{"compound": "SnCuO₂", "space_group": "P4mm, no. 99", "method": "PBE+D2", "remark": "doubtful: it includes the strain energy of another functional's geometry", "enthalpy of formation [eV atom⁻¹]": -0.88}
{"compound": "AlTlSe₂", "space_group": "I4/mcm, no. 140", "method": "PET-OMAD-S (machine-learned potential)", "enthalpy of formation [eV atom⁻¹]": -0.71}
{"compound": "Pb4HfZrSn2O12", "space_group": "Amm2", "method": "DFT-PBE", "enthalpy of formation [eV atom⁻¹]": -1.85}
{"compound": "Hf₂CSi", "space_group": "Pmn2₁, no. 31", "method": "PET-OMat-S (machine-learned potential)", "enthalpy of formation [eV atom⁻¹]": -0.53}